ordered Mg0.6Hg0.4S0.8Te0.2 (Imm2) | PBEsol | average electron effective mass: 0.13 mₑ
Nb6Si2BC (C2/m), using the Zr6Si2BC cell parameters | PBEsol | density of states N(E) averaged over approximately E_F ± 0.2 eV: 0.536 states/eV per atom
WRuNi2 (I4/mmm) | PBEsol | cell volume per atom: 12.4 Å^3/atom
BaRhO6Br (P312) | HSE06 | calculated E_g^dir: 2.791 eV | directionally averaged hole effective mass (harmonic mean): 3.517 mₑ | modulus of rigidity (Hill average): 45.53 GPa | Young's modulus (Voigt–Reuss–Hill average): 120.0 GPa | single-crystal elastic constant C11: 223.1 GPa | single-crystal elastic constant C12: 112.6 GPa
Y-Ag-Mg-Ga compound Y2Ag2MgGa2 (P1), ordered variant in P1 | r²SCAN+D3(BJ)-ATM (remark: doubtful: it includes the strain energy of another functional's geometry) | formation enthalpy: -0.39 eV atom⁻¹
HAlS2 (Pmn21) | MACE-MPA-0 (machine-learned potential) (remark: doubtful: it includes the strain energy of another functional's geometry) | formation enthalpy: -0.74 eV atom⁻¹
Rb2Au6SnGe (R3m) | PBEsol | cell volume per atom: 25.6 Å^3/atom
Ti3Zr3VBi2 (P-62m) | PET-OMat-S (machine-learned potential) (remark: without LO-TO splitting) | maximum zone-center phonon frequency (no LO-TO splitting): 268 cm^-1